Computed values

Compound  Space group  Case  Method  Remark  Wavenumber of the lowest-lying optical phonon at the Brillouin zone centre (negative if imaginary) [cm-1]
PdNiCuSb  Pmmm  -  SevenNet-0 (machine-learned potential)  -  41.72
trigonal LiLaPt2Al2  P-3m1, no. 164  -  PET-MAD-S 1.6 (machine-learned potential)  -  62.27
tetragonal TaPd2Cu  I4/mmm, no. 139  -  DFT (r2SCAN)  -  141.0
tetragonal CaLaRu4Ge4  P4/mmm, no. 123  -  DFT (PBEsol)  -  69.23
Cd2Be3Te5  I-4m2  -  PET-OMat-S (machine-learned potential)  -  35.69
trigonal Zr3Se2Te4  P-3m1, no. 164  -  rVV10  -  21.18
monoclinic C3H5N5  P21/c, no. 14  at a pressure of 2 GPa  r2SCAN+D3(BJ)  -  42.43
tetragonal Mn5Fe2Co3  P4/mmm, no. 123  -  MEAM (force field)  -  79.94
cubic RhPt3  Pm-3m, no. 221  (001) in-plane biaxial strain of +1.2%  DFT (PBEsol)  -  124.8
hexagonal Al2AgAuO4  P-6m2, no. 187  -  SevenNet-l3i5 (machine-learned potential)  -  52.74
triclinic C4H12P10S8  P-1, no. 2  at a pressure of 2 GPa  PET-MAD-S 1.6+D3(BJ) (machine-learned potential)  doubtful: it relaxed to a cell whose proportions differ from the given one's by over 8%  70.02
TiTaPt2AlCu3  Pmm2  -  MACE-MPA-0 (machine-learned potential)  -  77.95